Calculated properties

BN in F-43m, vacancy of N, net spin 1 μB at charge +2 and 0 μB at charge +1 / HISS + one-dimensional multiphonon theory with HSE06 coupling (remark: other routes probably dominate; such values missed their lab check badly, and real capture can be far faster) / direct multiphonon capture cross-section at 300 K (hole capture at charge +1): 3.8e-22 cm²